DFT results

- chlorine on the Al sublattice at the Σ3 (111)[1-10] symmetric tilt grain boundary in NiAl with the CsCl structure, segregant areal density 1.76 nm^-2: DFT-r2SCAN shortest Cl-Ni distance 2.32 Å, shortest Cl-Al distance 2.81 Å, Bader charge of the Cl solute -0.70 e, expansion normal to the boundary, relative to the clean one 0.10 Å